DFT results

[DFT-r2SCAN] tetragonal Co5SiB2 [I4/mcm] (remark: the magnetic order is undecided): magnetic moment = 0.68 μB per atom
[DFT-HSE06] tetragonal GaLiSi2N4 [I-4]: magnetic moment = 0.00 μB per atom
[DFT-r2SCAN] tetragonal PdNiTa8 [P4/mmm]: magnetic moment = 0.00 μB per atom
[r²SCAN+rVV10] MgCdTe2 [P-3m1]: magnetic moment = 0.00 μB per atom
[DFT-r2SCAN] CsAl3Si2F18 [P-3m1]: magnetic moment = 0.00 μB per atom
[DFT-r2SCAN] tetragonal MoO3 [I4_1/a]: magnetic moment = 0.00 μB per atom
[DFT (LDA)] tetragonal TiSr2GeO6 [P4/mmm]: magnetic moment = 0.00 μB per atom
[r²SCAN+rVV10] hexagonal ordered W0.75Mo0.25Se2 [P-6m2]: magnetic moment = 0.00 μB per atom
[r²SCAN+rVV10] BaGe [I41/amd]: magnetic moment = 0.00 μB per atom
[r²SCAN+rVV10] Ru2HfSi [Fm-3m]: magnetic moment = 0.00 μB per atom
[r²SCAN+rVV10] monoclinic Nb5Cr3Se20 [Pm] (remark: the magnetic order is undecided): magnetic moment = 0.32 μB per atom
[HSE06+D3] triclinic Au4CuSb4P8F47 [P1]: magnetic moment = 0.00 μB per atom
[r²SCAN+rVV10] orthorhombic GaAgTeSe [I2_12_12_1]: magnetic moment = 0.00 μB per atom
[r²SCANh] trigonal Si15BC16 [P3m1]: magnetic moment = 0.00 μB per atom
[DFT-r2SCAN] ThPt63 [Fm-3m] (remark: the magnetic order is undecided): magnetic moment = 0.21 μB per atom
[DFT-HSE06] orthorhombic ordered Ga0.5Al0.5P [Pmc2_1]: magnetic moment = 0.00 μB per atom
[DFT-r2SCAN] cubic IrTi6Si [Pm-3]: magnetic moment = 0.26 μB per atom
[r²SCAN+rVV10] cubic Ba4SiN4 [P-43n]: magnetic moment = 0.00 μB per atom
[DFT-r2SCAN] orthorhombic Nb8CoO9 [Pmmm]: magnetic moment = 0.00 μB per atom
[r²SCAN+rVV10] hexagonal WTeSe [P-6m2]: magnetic moment = 0.00 μB per atom
[r²SCAN+U] perovskite MoCaO3: magnetic moment = 0.00 μB per atom
[DFT-r2SCAN] hexagonal Zn3CaAs3 [P6_3/mmc]: magnetic moment = 0.00 μB per atom
[DFT-r2SCAN] cubic antiperovskite Ca3GeO [Pm-3m]: magnetic moment = 0.00 μB per atom
[DFT-PBEsol] triclinic CaTlCsSi4O10 [P-1]: magnetic moment = 0.00 μB per atom